Within r²SCAN+rVV10, Al-doped m-Hf₀.₅Zr₀.₅O₂ (P21/c), 6.25 cat% Al, with 1.56% compensating O vacancies (epitaxial constraint: polar phase (001), biaxial strain 0%, orientation of lowest energy for this phase, 1 SQS, Hf₁₅Zr₁₅Al₂O₆₃) is found to have an effective coordination number of O of 3.3 and a mean bond length of O of 2.112 Å.